{"compound": "Al-substituted 4H-SiC (P63mc, 2.08% of Si atoms replaced, dopant density 1.0×10²¹ cm⁻³)", "system": "ordered array of neutral impurities on hexagonal (h) sites, 4 nearest-neighbor C, pure host's r2SCAN lattice, local symmetry 3m, spin-orbit coupling neglected", "method": "HSE06 on r2SCAN geometries", "remark": "not checked against measurements; another form is close in energy, and other methods may prefer it", "Fermi level position below the valence band maximum [eV]": 0.167, "height of the conduction-band minimum (CBM) above the Fermi energy [eV]": 3.239}
{"compound": "Ag3Ca5", "space_group": "I4/mcm", "system": "relaxed using the r2SCAN functional", "method": "r2SCAN + spin-orbit coupling + Boltzmann transport with a constant relaxation time", "remark": "the same calculation in r2SCAN missed its lab check on Hall coefficients for a constant mean free path", "low-field ordinary Hall constant at 295 K for a field applied along the a direction (positive if hole-like) [×10⁻¹⁰ m³/C]": -10.3, "RH (ordinary, B → 0, B ∥ c, T = 295 K, negative if electron-like) [×10⁻¹⁰ m³/C]": -5.45, "ordinary RH at 295 K (low-field limit, directional average, negative if electron-like) [×10⁻¹⁰ m³/C]": -8.71}
{"compound": "amorphous InGaZnO4 with a low mass density of 4.75 g cm⁻³", "system": "H atom (neighbours Ga at 1.59 Å (which has 3 O), In at 2.33 Å (5 O); nearest O at 2.60 and 2.71 Å) at an O vacancy holding one H (charge +1; as H on metal; the missing O was bonded to 2 In and 1 Ga; nearest metals Ga at 1.8 Å, In at 2.3 Å, In at 2.4 Å, Ga at 3.3 Å and Zn at 3.4 Å)", "method": "HSE06 on r2SCAN geometries", "remark": "such values missed their lab check, which had only other elements; a learned potential made the glass", "²H quadrupole coupling constant C_Q [MHz]": 0.080, "electric field gradient asymmetry parameter": 0.03}
{"compound": "amorphous phase of In-Ga-Zn-O with 1:3:6 cation stoichiometry", "system": "Ga atom (neighbours O at 1.83, 1.91, 1.93, 1.99 and 2.08 Å; nearest metal Zn at 2.74 Å), pristine structure from quench run 4", "method": "DFT (r2SCAN)", "remark": "not checked against measurements; a learned potential made the glass", "initial-state gallium 1s core-electron binding energy minus its mean value in the film without defects [eV]": 0.01}
{"compound": "Heusler ZnNi2Ge", "method": "RPBE", "remark": "not checked against measurements", "λep": 0.954, "electron–phonon transport coupling parameter": 1.23, "Allen-Dynes logarithmic average phonon frequency [meV]": 7.16}
{"compound": "Si(100)-(2×1):Cl with Cl–Si–Si–Cl dimers", "system": "Cl atom (bonded to Si of the surface) of reacted ClF3 (split into Cl (on Si) and 3 × F (on Si)), adsorption density 0.85 nm⁻²", "method": "r2SCAN on r2SCAN+rVV10 geometries", "remark": "other products may be lower", "Q_Bader of Cl (ground state) [e]": -0.71, "q_Bader(Cl) with the core hole (hole charge included) [e]": -0.04, "change in adsorbate Bader electron population from the ground state to the core-hole state (overestimates electron transfer)": 0.35}
{"compound": "rutile TiO2 with 5 Zr for Ti in 8 formula units", "system": "one quasi-random cell, stress-free, space group Imm2, the ideal rutile cell's axes a ≤ b, single domain at 0 K and fixed strain", "method": "DFT-PBEsol", "remark": "the same calculation in r2SCAN+rVV10 missed its lab check; the cell is polar, so this may be a frozen ferroelectric's response; undoped rutile TiO2 comes out much too soft", "effective k value along c over ±1 MV/cm": 59.0, "P_ind along c (E = 1 MV/cm) [μC/cm²]": 5.14, "energy storage density at 1 MV/cm along c [J/cm³]": 2.54}
{"compound": "4-atom aluminum cluster on the (111) surface of iridium", "system": "lowest-energy geometry found, no chemical reaction with the support", "method": "DFT-PBEsol", "remark": "the same calculation in r2SCAN+rVV10 missed its lab check", "−E_form per atom of the adsorbed cluster, relative to isolated adatoms (positive = stable) [eV]": 0.16, "dissociation energy for loss of one atom as an isolated adatom [eV]": 0.12, "E_form per atom (vs. bulk metal) [eV]": -1.06, "cluster binding energy per atom with respect to atoms in vacuum (> 0 if bound) [eV]": 4.87, "fragmentation energy into adsorbed clusters of 2 and 2 atoms [eV]": 0.49}
{"compound": "BaZrO3 with the perovskite structure", "system": "single-domain R-3c phase at 0 K, (111) thin film with +2% in-plane biaxial strain, axes apc ≤ bpc ≤ cpc, strain held fixed", "method": "r2SCAN+rVV10 with PBEsol's Born charges and ε∞", "remark": "not checked against measurements", "lowest principal static dielectric constant": 49.9, "middle eigenvalue of ε_static": 68.2, "max. principal static k-value": 69.2}
{"compound": "gas-phase reaction Al(iPr-amd)Cl2 → AlHCl2 + CH3CH(CH3)NC(CH3)NC(CH3)CH3", "system": "iPr-amd: N,N'-diisopropylacetamidinate", "method": "transition-state theory on PBE0-D3(BJ) with Lindemann falloff", "remark": "the same calculation in ωB97M-V missed its lab check on main-group rates; the saddle lies below the separated products; a bond opens before this saddle, over an unknown barrier", "log10 of the upper limit to the rate constant in s⁻¹ at 300 °C in 100 Pa of N2": -9.0}
{"compound": "gas-phase reaction As(OEt)3 → As(OH)(OEt)2 + C2H4", "method": "transition-state theory on ωB97M-V//PBE0-D3(BJ)", "remark": "not checked against measurements", "log10[k∞(200 °C)/s⁻¹]": -14.6, "log10[k∞(300 °C)/s⁻¹]": -9.7, "log10[k∞(400 °C)/s⁻¹]": -6.2}
{"compound": "reaction Si(CH3)2(OC(CF3)(CHC(CF3)(O)))* → hfac* + Si(CH3)2* on Ru(0001)", "system": "hfac: hexafluoroacetylacetonate", "method": "optB88-vdW//rev-vdW-DF2", "remark": "the same calculation in rev-vdW-DF2 missed its lab check", "forward barrier Ea,fwd, referenced to the adsorbed reactant [eV]": 0.44}